First-principles data

At the r2SCAN+rVV10 level, CO adsorbed on low-cristobalite SiO2(101) with a surface Si–H density of 4.9 nm⁻² (coverage 0.61 per nm², intact) shows a shortest nonbonded distance from adsorbate C to surface Si of 3.63 Å and a largest change in C-O bond length on adsorption of 0.000 Å.